[transition-state theory on HSE06-D3(BJ)//r2SCAN+rVV10 with a ωB97M-V cluster correction] H/Si(001)-(2×1), H-covered everywhere but the reaction site, reaction SbH3(g) → SbH2* + H* (dissociative adsorption) at the two atoms of one dimer (bare Si and bare Si), periodic surface cell, 2.36 nm² (remark: r2SCAN+rVV10 missed its lab check on barriers): log₁₀ of the rate of crossing the barrier from the gas, per free site, in s⁻¹, at p = 1 Torr and T = 400 °C = 4.2, log₁₀ of the rate of crossing the barrier from the gas, per free site, in s⁻¹, at p = 1 Torr and T = 600 °C = 3.9, log₁₀ of the rate of crossing the barrier from the gas, per free site, in s⁻¹, at p = 1 Torr and T = 800 °C = 3.8, log₁₀ of the rate of crossing the barrier from the gas, per free site, in s⁻¹, at p = 1 Torr and T = 1000 °C = 3.7, log10(k/s⁻¹) from the adsorbed state at 400 °C = 8.7, log10(k/s⁻¹) from the adsorbed state at 600 °C = 9.7